First-principles data

Q: What does r2SCAN + T-matrix and Boltzmann transport give for a Pt-for-Si substitution in 4H-silicon carbide (4H polytype, hexagonal silicon site, q = -1, 3 unpaired spins, without phonon-carrier scattering, orientation-averaged) (remark: this method missed its lab check on dopants that give free carriers; the defect's scattering is probably a little low; leaves out scattering by the defect's spin or reorientation)?
A: The phononic thermal conductivity at 300 K with 1 × 10¹⁷ defects per cubic centimeter is 425 W/m·K, the lattice component of the thermal conductivity at 300 K with 1 × 10¹⁸ defects per cm³ is 402 W/m·K, the κ_lat(300 K) at a defect concentration of 1×10¹⁹ cm⁻³ is 307 W/m·K and the phonon thermal conductivity at 300 K and a defect density of 1 × 10²⁰ cm⁻³ is 136 W/m·K.